DFT-PBEsol predicts that copper at the zinc position (Cu(Zn)) in tetragonal zinc fluoride (1 of 8 replaced) has a net magnetic moment of the simulation cell (spin only) of 1 μ_B and a max. atomic spin moment m_s of 0.727 μ_B.
DFT-PBEsol gives Cd substituting for Al in In2GaAlO6 [P-6m2] (1 in 4) a net magnetic moment of the simulation cell (spin only) of 0.998 μ_B and a max. atomic spin moment m_s of 0.138 μ_B.
PBE+D3 gives germanium at the gallium position (Ge(Ga)) (next to 1 Ga and 3 S) in Al1 Ga1 S1 Se1 [P3m1] (1 of 8 replaced) (remark: doubtful: the moment doesn't fit the electron count, so bands are partly filled on this k-mesh) a net magnetic moment of the simulation cell (spin only) of 0.556 μ_B and a max. atomic spin moment m_s of 0.086 μ_B.
DFT-r2SCAN gives a neutral H interstitial in BaMn2Sb2 [I4/mmm] (25-atom cell) a net magnetic moment of the simulation cell (spin only) of 1 μ_B and a max. atomic spin moment m_s of 4.157 μ_B.
rev-vdW-DF2 gives a neutral native tellurium interstitial (Te(i)) in 2H-molybdenum ditelluride [P63/mmc] (24 atoms/cell) (remark: doubtful) a net magnetic moment of the simulation cell (spin only) of 0.182 μ_B and a max. atomic spin moment m_s of 0.034 μ_B.
PBE+D3 predicts that carbon at the nitrogen position (C(N)) (next to 3 Ge and 1 Sn) in Ge2 N4 Sn1 [Imma] (1 of 16 replaced) has a net magnetic moment of the simulation cell (spin only) of 1 μ_B and a max. atomic spin moment m_s of 0.500 μ_B.
PBE+D3(BJ) predicts that neutral antisite antimony on the aluminum sublattice (Sb(Al)) (next to 4 Sb) in Al2 As2 Ga3 Sb3 [Cm] (30 atoms/cell) has a net magnetic moment of the simulation cell (spin only) of 0.000 μ_B and a max. atomic spin moment m_s of 0.000 μ_B.
DFT-r2SCAN gives calcium at the lanthanum position (Ca(La)) (site 1 of 3) in Cs3 I4 La3 Si2 [Cc] (1 of 6 replaced) a net magnetic moment of the simulation cell (spin only) of 1 μ_B and a max. atomic spin moment m_s of 0.182 μ_B.